Computed values

We ran r2SCAN+rVV10 on Y4ZnTe3 in Cmcm and found that its largest local moment is 0.13 μ_B, its μ0M is 0.03 T, its abs((N_↑ − N_↓)/(N_↑ + N_↓)) at EF is 18 % and its magnetic energy difference ΔE = E_other − EFM (lowest-energy other order) is 9 meV per magnetic atom.
We ran r2SCAN on YFe6Al6 in Immm (remark: the magnetic order is undecided) and found that its largest local moment is 2.38 μ_B, its μ0M is 0.78 T, its abs((N_↑ − N_↓)/(N_↑ + N_↓)) at EF is 5 % and its magnetic energy difference ΔE = E_other − EFM (lowest-energy other order) is 4 meV per magnetic atom.